Simulation summary

| Crystal | System | Theory | Remark | Result |
|---|---|---|---|---|
| a-SiO₂ (4.1 OH/nm²) | band of the symmetric Si-C stretch of CH3 bonded to Si (mixed with the motion of the slab's own bonds; one mode per cell) at the reacting site after the step O-H* + SiMe3(NMe2) → O-SiMe2(NMe2)* + CH4, in-plane cell area of 1.5 nm² | r²SCAN+rVV10 | not checked against measurements; one small patch, and a learned potential made the glass; noisy force constants; the product may have lower forms; less sure, as it couples to atoms that were held | infrared intensity (per cell, field normal to the surface) 8.6 km/mol |
| 2×1-reconstructed (100) face of silicon with each row consisting of identically oriented OH–Si–Si–H dimers | band of the Si-O stretch of OH bonded to Si (one mode per cell) at the reacting site before the step O-H* + MoO2Cl2 → O-MoO2Cl* + HCl, in-plane cell area of 1.2 nm² | DFT (PBEsol) | not checked against measurements; rough, from few k-points | infrared intensity (per cell, summed over both in-plane directions) 78 km/mol |
| β-Si₃N₄(0001) (NH₂: 6.0 nm⁻², NH: 6.0 nm⁻²) | band of the N-H stretch of hydrogen-bonded NH2 bonded to two Si (the lower in wavenumber of 2 such; one mode per cell) at the reacting site before the step N-MoF5* + N2H4 → N-MoF4(NHNH2)* + HF (earlier: MoF6 binds at N-H and loses F as HF; one surface proton had also moved), in-plane cell area of 1.5 nm² | r²SCAN+rVV10 | not checked against measurements | infrared intensity (per cell, field normal to the surface) 5.6 km/mol |